Calculated properties

compound, symmetry, case, theory, result
trigonal Lu2Ge2As2Se3, No. 164, -, r²SCAN+D4, density 6.26 g/cm³; energy above competing phases 86 meV/atom
CsPbScO4, P21/m, -, r²SCAN+rVV10, magnetic moment 0.00 μB/atom
orthorhombic W3IrB3, No. 63, -, r2SCAN meta-GGA, magnetic moment 0.00 μB/atom
Ba2LuRuO6, Fm-3m, -, r2SCAN meta-GGA, formation energy -2.76 eV/atom
triclinic Rb3Mo7S14F3, No. 2, -, "r²SCAN+rVV10, harmonic", "lowest optical phonon at Γ (negative if imaginary) by r2SCAN 5 cm⁻¹; highest phonon at Γ without the LO shift by r2SCAN 475 cm⁻¹; lowest phonon among the waves that double the cell (negative if imaginary) by r2SCAN 3 cm⁻¹; most imaginary phonon (negative, or 0 if there is none) by r2SCAN 0 cm⁻¹; top of the phonon spectrum by r2SCAN 475 cm⁻¹; mean phonon frequency by r2SCAN 257 cm⁻¹"
Cs2Be2(SO4)3, P1, -, r2SCAN meta-GGA, magnetic moment 0.00 μB/atom
monoclinic K3Ag2Au7Se6, No. 12, -, HSE06 hybrid DFT, calculated least direct gap 2.44 eV; density 6.26 g/cm³
tetragonal KNiPS4, No. 140, -, r2SCAN meta-GGA, formation energy -0.74 eV/atom
triclinic Mn2TiRuO6, No. 2, -, r²SCAN+U, density 5.41 g/cm³; states at Fermi level 0.103 per eV per atom
orthorhombic Cs2RuH6Te, No. 44, -, r2SCAN meta-GGA, Bader charge of H -0.25 e
hexagonal Hf3Ni2OsAl3, No. 189, without spin polarization, r2SCAN meta-GGA, density 10.67 g/cm³; cohesive energy 5.91 eV/atom; states at Fermi level 0.52 per eV per atom
tetragonal UIrPtSi2, No. 129, -, r2SCAN meta-GGA, formation energy -0.93 eV/atom
triclinic Hf2Ta2O9, No. 1, -, HSE06 hybrid DFT, calculated least direct gap 5.00 eV; density 10.70 g/cm³; energy above competing phases 32 meV/atom
HfNi3H4, Pmn21, -, r2SCAN meta-GGA, magnetic moment 0.00 μB/atom
Ba2Lu2S5, Cmcm, -, r²SCAN+rVV10, magnetic moment 0.00 μB/atom
La2Au2Bi, P4/mbm, -, DFT (PBE), magnetic moment 0.00 μB/atom